the reaction CH3CH2I* → CH2CH2I* + H* on Rh(111) precovered with 9.9 F per nm², 1.01 nm² cell / optB88-vdW//rev-vdW-DF2 (remark: the same calculation in rev-vdW-DF2 missed its lab check on clean surfaces' barriers; the barrier may be too high, as the path starts above the reactants' lowest state; any barrier to entering the layer is left out) / Ea,app (from the gas-phase reactant) -0.68 eV
the reaction Ru(CH3)Cp(CO)2* → Ru(cyclo[CCHCHCHCH])(CH3)(CO)2* + H* on Ru(0001) precovered with 10.1 O per nm², 1.59 nm² cell / optB88-vdW//rev-vdW-DF2 (remark: the same calculation in rev-vdW-DF2 missed its lab check on clean surfaces' barriers; any barrier to entering the layer is left out) / Ea,app (from the gas-phase reactant) 0.00 eV
(CH3)2NNH2* dissociation to CH3N(CH2)NH2* + H* on O/Mo(110) with 10.7 O atoms/nm², 1.12 nm² surface supercell / optB88-vdW//rev-vdW-DF2 (remark: the same calculation in rev-vdW-DF2 missed its lab check on clean surfaces' barriers; the layer has a lower arrangement that the search missed; the barrier may be too high, as the path starts above the reactants' lowest state; the layer rearranges into a higher form than its reference, and a lower one may exist; any barrier to entering the layer is left out) / Ea,app (from the gas-phase reactant) -0.36 eV